Computed values

formula & system & functional & remark & result \\
\hline
gas-phase reaction CH3CH(CH3)NC(CH3)NC(CH3)CH3 → CH3CH(CH3)NCCH2 + CH3C(CH3)NH & - & r2SCAN-D4//PBE0-D3(BJ) & not checked against measurements & reaction enthalpy at 298 K 128.1 kJ/mol \\
gas-phase reaction Mo(CO)5 + C6H5OH → MoH(OC6H5)(CO)5 & second reactant: a molecular model of a phenolic hydroxyl; surface modeled: an oxidised carbon mask, or a resist & PW6B95-D3(BJ)//ωB97X-D3(BJ) & not checked against measurements; the product's new H bridges the metal and a ligand's carbon & reaction enthalpy at 298 K 36.6 kJ/mol \\
the gas-phase reaction Ru(EtCp)Et(CO)2 + SiH4 → Ru(EtCp)H(CO)2 + SiH3Et & - & r2SCAN-D4//PBE0-D3(BJ) & not checked against measurements & reaction enthalpy at 298 K -61.1 kJ/mol \\
the gas-phase reaction MoHCl4 → MoCl3 + HCl & - & PBE0-D3(BJ) & not checked against measurements & reaction enthalpy at 298 K 35.5 kJ/mol; reaction entropy at 298 K and 1 bar 142 J/(mol K) \\
addition channel of the gas-phase MoOF₄ + H₂O reaction leading to Mo(OH)₂F₄ & - & r2SCAN-D4//ωB97X-D3(BJ) & not checked against measurements & reaction enthalpy at 298 K 16.5 kJ/mol \\
addition channel of the gas-phase MoO₂I₂ + SiH₄ reaction leading to MoO(SiH₃)(OH)I₂ & - & PW6B95-D3(BJ)//ωB97X-D3(BJ) & not checked against measurements & reaction enthalpy at 298 K 24.9 kJ/mol \\
gas-phase silyl group transfer between MoOF₄ and Si₂H₆ producing MoO(SiH₃)F₃ and SiH₃F & - & CCSD(T)//ωB97X-D3(BJ) & not checked against measurements & reaction enthalpy at 298 K -43.5 kJ/mol \\
gas-phase reaction WCl5 + Si(OH)(CH3)(OSiH3)2 → W(OSi(CH3)(OSiH3)2)Cl4 + HCl & second reactant: a molecular model of a silanol beside a methyl; surface modeled: a low-k organosilicate & PW6B95-D3(BJ)//ωB97X-D3(BJ) & not checked against measurements; strong spin-orbit coupling is left out & reaction enthalpy at 298 K -62.1 kJ/mol \\
gas-phase reaction La(NEt2)3 → LaH(NEt2)2 + EtN=CHMe & - & PBE0-D3(BJ) & not checked against measurements & reaction enthalpy at 298 K 182.0 kJ/mol; reaction entropy at 298 K and 1 bar 200 J/(mol K) \\
abstraction reaction TaI₅ + SiH₃ → TaI₄ + SiH₃I in the gas phase & - & ωB97M-V//ωB97X-D3(BJ) & this method missed its lab check on transition metals' reaction enthalpies; strong spin-orbit coupling is left out & reaction enthalpy at 298 K -156.4 kJ/mol; Gibbs energy of reaction at 100 °C and 1 bar -164.5 kJ/mol; Gibbs energy of reaction at 200 °C and 1 bar -166.8 kJ/mol; Gibbs energy of reaction at 300 °C and 1 bar -169.1 kJ/mol; Gibbs energy of reaction at 400 °C and 1 bar -171.3 kJ/mol \\
vapor-phase SiCl₂ insertion into a bond of SiH₂Cl₂ producing SiHCl₂SiHCl₂ & - & PBE0-D3(BJ)//ωB97X-D3(BJ) & - & reaction enthalpy at 298 K -148.7 kJ/mol \\
vapor-phase SiH₂ insertion into a bond of CuI producing Cu(SiH₂I) & - & PW6B95-D3(BJ)//ωB97X-D3(BJ) & the same calculation in ωB97M-V missed its lab check on transition metals' reaction enthalpies & reaction enthalpy at 298 K -214.6 kJ/mol \\